Simulation summary

We ran r2SCAN on InNZr3 (space group P4/mbm) and found that its resistivity times mean free path along worst axis is 30.6 ×10⁻¹⁶ Ω m².
We ran r2SCAN on CuPtSe3 (space group C2/m) and found that its resistivity times mean free path along worst axis is 75.6 ×10⁻¹⁶ Ω m².
We ran r2SCAN on Ga2Sn4Sr3 (space group C2/m) and found that its resistivity times mean free path along worst axis is 286 ×10⁻¹⁶ Ω m².
We ran r2SCAN on Ga4IrNiY2 (space group Amm2) and found that its resistivity times mean free path along worst axis is 28.2 ×10⁻¹⁶ Ω m².
When GaSbTe2Y4 (space group P2/m) is calculated with r2SCAN+rVV10, the resistivity times mean free path along worst axis is 64.0 ×10⁻¹⁶ Ω m².
We ran r2SCAN on Ru2VGa (space group P4/mmm) and found that its resistivity times mean free path along worst axis is 32.6 ×10⁻¹⁶ Ω m².
We ran r2SCAN on Ag2CuLa3 (space group Cmmm) and found that its resistivity times mean free path along worst axis is 16.8 ×10⁻¹⁶ Ω m².
We ran r2SCAN on LuCu2Si2 (space group I4/mmm) and found that its resistivity times mean free path along worst axis is 18.6 ×10⁻¹⁶ Ω m².